pyrochlore Tm2Sn2O7, (110) surface; r2SCAN meta-GGA (remark: 4f levels left out); E_vac − E_VBM 5.24 eV